## K11Bi5O12 (space group Cm, monoclinic)
r2SCAN+rVV10 results
formation energy from the elements: -1.48 eV/atom

## Pb4Zr3TiO12 (space group Pm)
HSEsol results
formation energy from the elements: -2.56 eV/atom